{"formula": "Cu5Zn4Te3O18", "sg": "C2/c, #15", "xc": "DFT-HSE06", "computed band gap [eV]": 2.8}
{"formula": "Bi2Cu2Al2S3Cl8", "sg": "P63/m", "xc": "r2SCAN+rVV10", "computed band gap [eV]": 1.4}
{"formula": "Cs3Th2PuSe6", "sg": "C2/m", "xc": "DFT-HSE06", "computed band gap [eV]": 0.0}
{"formula": "K2TlVSe4", "sg": "I-42m, #121", "xc": "DFT-HSE06", "computed band gap [eV]": 2.1}
{"formula": "C15H14N4O5", "sg": "P-1, #2", "xc": "r2SCAN+rVV10", "computed band gap [eV]": 2.6}
{"formula": "TlTbS2", "sg": "R-3m, #166", "xc": "DFT-HSE06", "remark": "4f levels left out", "computed band gap [eV]": 2.1}
{"formula": "In7AlSb8", "sg": "F-43m", "xc": "GW (G0W0@r2SCAN)", "computed band gap [eV]": 0.5}
{"formula": "Co5MnS8", "sg": "F-43m, #216", "xc": "DFT-HSE06", "computed band gap [eV]": 1.6}
{"formula": "Cu2MgO4", "sg": "I41/amd, #141", "xc": "DFT-HSE06", "computed band gap [eV]": 2.5}
{"formula": "Ca3SnTe4", "sg": "P4/mmm, #123", "xc": "GW (G0W0@r2SCAN)", "computed band gap [eV]": 1.1}
{"formula": "Sc2Mn3Si", "sg": "C2, #5", "xc": "DFT-r2SCAN", "computed band gap [eV]": 0.0}
{"formula": "Ba2CaPt2", "sg": "P4/mbm", "xc": "DFT-r2SCAN", "computed band gap [eV]": 0.0}